Within PET-OMAD-S (machine-learned potential), Be (space group No. 194) (remark: without LO-TO splitting) is found to have a top optical phonon of 701 cm-1.

Ge$_{2}$Y$_{2}$Te$_{5}$ (space group No. 164) was studied in SCAN (remark: doubtful: it includes the strain energy of another functional's geometry), where its energy of formation equals -0.84 eV/atom.

Within GGA-PBEsol, Bi2RuFeO6 (space group R3) (-1.5% biaxial strain in the (0001) plane, other dimensions held) is found to have a net moment of 0.39 μB/atom.

YLaAl2O6 (space group P-3m1) (on the lattice of YLuAl2O6) was studied in GGA-PBE, where its hole mass (harmonic mean over directions) equals 1.732 m_e, its shear modulus (Hill average) equals 70.02 GPa, its Young's modulus (Hill average) equals 190.0 GPa, its elastic constant C11 equals 270.1 GPa and its elastic constant C12 equals 182.2 GPa.